Computed values

formula; symmetry; case; functional; remark; ²⁷Al C_Q [MHz]; atomic spin population (Voronoi partitioning) [electrons]
aluminum nitride; -; C_N-Ca_Al, charge -1, spin 1/2, about C3v symmetry, nucleus: Al with 3 N at 1.89 to 1.90 Å and 1 C at 1.92 Å, 1.92 Å from the atom with the most spin, mean of 3 alike; r²SCAN on HSE06 geometries; -; -6.03; 0.005
corundum (aluminium oxide); -; point defect Rh_i, charge +2, spin 1/2, about Ci symmetry, nucleus: Al with 6 O at 1.80 to 2.10 Å, 2.86 Å from the atom with the most spin, mean of 2 alike; DD-PBE0 on HSE06 geometries; -; 2.76; -0.002
ordered Hf0.5Zr0.5O2; Pc; Al_Hf-Y_Zr, polar orthorhombic phase, Hf and Zr in alternate (001) planes, charge -1, spin 1/2, about C1 symmetry, nucleus: Al with 6 O at 1.91 to 2.02 Å, part of the defect, 1.93 Å from the atom with the most spin; r²SCAN on HSE06 geometries; this charge is never the stable one; 3.09; -0.009
hafnium orthosilicate; I4_1/amd; Al_Si-Ti_Hf, charge +2, spin 3/2, about C1 symmetry, nucleus: Al with 4 O at 1.69 to 1.81 Å, part of the defect, 1.81 Å from the atom with the most spin; DD-PBE0 on HSE06 geometries; -; -14.9; -0.005